Simulation summary

## CaZrO3 (Cmcm), (010) surface, 5.2 Å film
DFT (PBEsol) results
electron affinity χ: 1.38 eV

## SrAlSiH, (11-20) film, about 8 Å thick, with F for the outermost H
DFT (r2SCAN) results
electron affinity χ: 3.16 eV

## Pb2SnSTe2 (P3m1), (11-20) surface, 11.0 Å film
HISS results
electron affinity χ: 3.85 eV

## ordered Cs₀.₂Rb₀.₈F (010) (C2/m, No. 12), 8.0 Å slab
DFT (PBEsol) results
electron affinity χ: 0.81 eV

## potassium sodium palladium selenide (KNaPdSe₂) (Cmc2₁, No. 36), (110) slab, 14.3 Å slab
DFT (r2SCAN) results
electron affinity χ: 3.69 eV

## R-Nb₂O₅ (010), 7.6 Å slab
hybrid DFT (HSE06) results
electron affinity χ: 3.46 eV
lab value: Nb2O5 (phase not stated): electron affinity 4.25 eV

## WSTe, neutral sulfur antisite on the tungsten site (6-fold site) in a sheet, supercell size: 36 atoms
DFT (PBEsol) results
electron affinity χ: 4.24 eV

## Na3Tl2Br5 (C2/m), (100) surface, 18.9 Å film
HSE03+SOC results
electron affinity χ: 2.96 eV

## ordered Si₀.₅Ge₀.₅ (100) (Fmmm, No. 69), H-terminated 13.7 Å slab
hybrid DFT (HSE06) results
electron affinity χ: 3.60 eV

## AsS₂ (C2, No. 5), freestanding sheet, 3 layers thick
HSE06+D3 results
electron affinity χ: 3.31 eV

## Cs₂TeCl₄I₂ (101) (I4/mmm, No. 139), 6.3 Å slab
hybrid DFT (HSE06) results
electron affinity χ: 3.30 eV

## zinc zirconium fluoride (Zn₂ZrF₈) (C2/m, No. 12), (001) slab, 12.8 Å slab
DFT (PBEsol) results
electron affinity χ: 3.61 eV